Calculations on H2 adsorbed on a full inhibitor layer of bis(dimethylamino)dimethylsilane (bound by SiMe2(NMe2)2 + H* → SiC4H12N* + C2H7N; 0.7 per nm²) on methylated a-SiO2 slab modeling SiOCH, bearing 2.8 Si-CH3 groups and 1.4 OH groups per nm² (1.45 nm² cell, gas at 10 Pa) with transition-state theory on optB88-vdW//r²SCAN+rVV10 (remark: r2SCAN+rVV10 missed its lab check on layers' densities and losses; one patch of a glass that a learned potential made; the slab may have a lower form) yield a common logarithm of the fraction of sites occupied by the intact molecule at equilibrium at 250 °C, disregarding reactions of -7.3.